Computed values

Formula & Space group & Theory & Result \\
\hline
monoclinic ordered Ga0.4Al0.6P0.4As0.6 & Cm & PET-OMat-S (machine-learned potential) & minimum optical phonon frequency ω_min at the Γ point (imaginary modes negative) 83.15 1/cm \\
tetragonal ScCuP2 & P4/nmm & PBE & minimum optical phonon frequency ω_min at the Γ point (imaginary modes negative) -128.4 1/cm \\
tetragonal TaVWSi6 & I4mm & MACE-MPA-0 (machine-learned potential) & minimum optical phonon frequency ω_min at the Γ point (imaginary modes negative) 95.94 1/cm \\
tetragonal CoNiCu & I4mm & MACE-MPA-0 (machine-learned potential) & minimum optical phonon frequency ω_min at the Γ point (imaginary modes negative) 148.0 1/cm \\
rhombohedral CaAg4Bi2 & R-3m & MACE-MPA-0 (machine-learned potential) & minimum optical phonon frequency ω_min at the Γ point (imaginary modes negative) 33.39 1/cm \\
monoclinic ordered W0.5Mo0.5O2 & Cm & PBE+D3(BJ) & minimum optical phonon frequency ω_min at the Γ point (imaginary modes negative) 191.0 1/cm; average ε∞ 9.346; static refractive index n(0) averaged over directions 3.057 \\
monoclinic TiW4 & C2/m & PET-OMat-S (machine-learned potential) & minimum optical phonon frequency ω_min at the Γ point (imaginary modes negative) 122.8 1/cm \\
orthorhombic ordered In0.5Ga0.5S & Pmn21 & PBEsol & minimum optical phonon frequency ω_min at the Γ point (imaginary modes negative) 51.67 1/cm \\
tetragonal Sr2SnBiP2 & P4mm & r2SCAN & minimum optical phonon frequency ω_min at the Γ point (imaginary modes negative) 27.94 1/cm \\
monoclinic ordered NbAs1.5P0.5 & Cm & PET-OMAD-S (machine-learned potential) & minimum optical phonon frequency ω_min at the Γ point (imaginary modes negative) 125.3 1/cm \\
PdNi3 & P21/m & SevenNet-l3i5 (machine-learned potential) & minimum optical phonon frequency ω_min at the Γ point (imaginary modes negative) 101.7 1/cm \\
tetragonal NbMoCr2N2 & P4mm & PET-OMat-S (machine-learned potential) & minimum optical phonon frequency ω_min at the Γ point (imaginary modes negative) 128.7 1/cm \\